First-principles data

Formula; Case; Method; Remark; ΔWF upon coating (vacuum-level offset, band bending not included) [eV]
bare rutile SnO2(110); ordered monolayer of the carboxylic acid C12H24O3 (R-COOH → RCOO* + H*, R = 11-hydroxyundecyl, H* on a surface anion), 3.11 molecules per nm², 2 per cell; optB88-vdW on rev-vdW-DF2 geometries; "this kind of calculation missed its lab check; sensitive to the slab's thickness; such changes were mostly too negative"; -2.51